Calculated properties

We ran r2SCAN meta-GGA on Mo$_{3}$Si$_{2}$ [P4/mbm] and found that its mass density is 8.03 g/cm^3, its cohesive energy is 5.50 eV per atom and its electronic DOS g(E$_{F}$) is 0.586 per eV per atom. Measurements on Mo3Si2 (tetragonal, I4/mcm) find a density of 8.08 g/cm³ (theoretical density).